First-principles data

## MgScPt₄Si₂ (magnesium scandium platinum silicide) (Amm2), neutral Sc(Pt) defect (site 1 of 2), vs. pure elements, 24 atoms/cell
r2SCAN results
formation energy E_f: 1.06 eV

## La₂Ir₃NiP₄ (lanthanum iridium nickel phosphide) (P-4m2), neutral Vac(La) defect, vs. pure elements, 40 atoms/cell
r2SCAN results
formation energy E_f: 5.00 eV